Within AM05, HfSi in No. 65 (relaxed from Cmmm) is found to have an average DOS within approximately ±0.4 eV of the Fermi level of 0.523 states/eV per atom.

Within DFT-PBEsol, AgInIr4O8 in F-43m is found to have an average DOS within approximately ±0.4 eV of the Fermi level of 0.396 states/eV per atom.

ordered WNbSe3.5Te0.5 in No. 6 (+3% (001) biaxial strain, out-of-plane dimension fixed) was studied in r²SCAN+D3(BJ), where its average DOS within approximately ±0.4 eV of the Fermi level equals 0.417 states/eV per atom, its energy difference ΔE with respect to the unstrained lattice equals 23.26 meV/atom and its ⟨σ∥⟩ (tension positive) equals 5.506 GPa.

AgCu4As3S4 in No. 6 (+1.5% (001) biaxial strain, out-of-plane dimension fixed) was studied in DFT-PBE, where its average DOS within approximately ±0.4 eV of the Fermi level equals 0.337 states/eV per atom, its energy difference ΔE with respect to the unstrained lattice equals 3.678 meV/atom and its ⟨σ∥⟩ (tension positive) equals 1.959 GPa.

Within DFT-PBE, Y10Ge3Si3 in P-62m is found to have an average DOS within approximately ±0.4 eV of the Fermi level of 0.644 states/eV per atom.

Within rev-vdW-DF2, ordered Si0.25Ge1.75Mo in No. 6 (+1% (001) biaxial strain, out-of-plane dimension fixed) is found to have an average DOS within approximately ±0.4 eV of the Fermi level of 0.156 states/eV per atom, an energy difference ΔE with respect to the unstrained lattice of 3.547 meV/atom and a ⟨σ∥⟩ (tension positive) of 3.449 GPa.

V2WC3 in P-62c (on the lattice of V2WN3) was studied in rev-vdW-DF2, where its average DOS within approximately ±0.4 eV of the Fermi level equals 0.717 states/eV per atom.

Within AM05, RuCo3Si8 in No. 12 is found to have an average DOS within approximately ±0.4 eV of the Fermi level of 0.405 states/eV per atom.

Nb5Co11 in No. 99 was studied in DFT-PBEsol, where its average DOS within approximately ±0.4 eV of the Fermi level equals 1.124 states/eV per atom, its spin polarisation in the vicinity of the Fermi level equals -13.60 % and its maximum site-projected spin moment equals 0.800 Bohr magnetons.

Within rVV10, Ti2Co21B6 in No. 225 is found to have an average DOS within approximately ±0.4 eV of the Fermi level of 1.068 states/eV per atom, a spin polarisation in the vicinity of the Fermi level of -41.53 % and a maximum site-projected spin moment of 1.563 Bohr magnetons.

Within PBE+D3(BJ), WReTe4 in No. 11 (under 6 GPa) is found to have an average DOS within approximately ±0.4 eV of the Fermi level of 0.418 states/eV per atom.

Au2CuSn3 in P-3m1 was studied in DFT-PBEsol, where its average DOS within approximately ±0.4 eV of the Fermi level equals 0.344 states/eV per atom.

Within rev-vdW-DF2, InB5N4P2 in No. 38 is found to have an average DOS within approximately ±0.4 eV of the Fermi level of 0.139 states/eV per atom.

Ti3Hf2W3Si8 in No. 25 was studied in DFT (r2SCAN), where its average DOS within approximately ±0.4 eV of the Fermi level equals 0.461 states/eV per atom.

Within DFT-PBE, Mo2ZrN3 in No. 164 ((0001) in-plane biaxial strain of -1%) is found to have an average DOS within approximately ±0.4 eV of the Fermi level of 0.543 states/eV per atom, an energy difference ΔE with respect to the unstrained lattice of 3.925 meV/atom and a ⟨σ∥⟩ (tension positive) of -5.879 GPa.

Within DFT (r2SCAN), Pt3Pd5Ge8 in No. 6 is found to have an average DOS within approximately ±0.4 eV of the Fermi level of 0.284 states/eV per atom.

Sn3C2Ge in P63mc (-2.25% biaxial strain in the (0001) plane, other dimensions held) was studied in revTPSS, where its average DOS within approximately ±0.4 eV of the Fermi level equals 0.259 states/eV per atom, its energy difference ΔE with respect to the unstrained lattice equals 12.85 meV/atom and its ⟨σ∥⟩ (tension positive) equals -4.472 GPa.

Within WC, RbAg4In6 in No. 187 (under 2 GPa) is found to have an average DOS within approximately ±0.4 eV of the Fermi level of 0.316 states/eV per atom.

MoSi7C8 in No. 160 (under uniaxial strain of +0.5% in the [0001] direction) was studied in DFT-PBEsol, where its average DOS within approximately ±0.4 eV of the Fermi level equals 0.122 states/eV per atom, its energy difference ΔE with respect to the unstrained lattice equals 0.418 meV/atom and its σ_uniaxial (tensile > 0) equals 2.537 GPa.

Within r²SCAN+rVV10, ordered MoSe0.75Te1.25 in No. 6 (under 2 GPa) (remark: doubtful: the average over energy may be far from the value at the Fermi level itself, and can even change the other way) is found to have an average DOS within approximately ±0.4 eV of the Fermi level of 0.293 states/eV per atom.

CoNi2B3 in Amm2 (+3% biaxial strain in the (001) plane, other dimensions held) was studied in DFT-PBE, where its average DOS within approximately ±0.4 eV of the Fermi level equals 0.440 states/eV per atom, its energy difference ΔE with respect to the unstrained lattice equals 24.70 meV/atom and its ⟨σ∥⟩ (tension positive) equals 15.31 GPa.

NbW3Se8 in No. 44 (sheared by +4.5% between the [001] and [010] axes) was studied in DFT (LDA) (remark: doubtful), where its average DOS within approximately ±0.4 eV of the Fermi level equals 0.261 states/eV per atom.

Within DFT (r2SCAN), Hf3WSi8 in No. 38 (at the lattice parameters of Ti3WSi8) is found to have an average DOS within approximately ±0.4 eV of the Fermi level of 0.333 states/eV per atom.

Within PBE+D3, In3SbBi2 in No. 25 ((001) in-plane biaxial strain of -1%) (remark: doubtful) is found to have an average DOS within approximately ±0.4 eV of the Fermi level of 0.262 states/eV per atom and an energy difference ΔE with respect to the unstrained lattice of 1.092 meV/atom.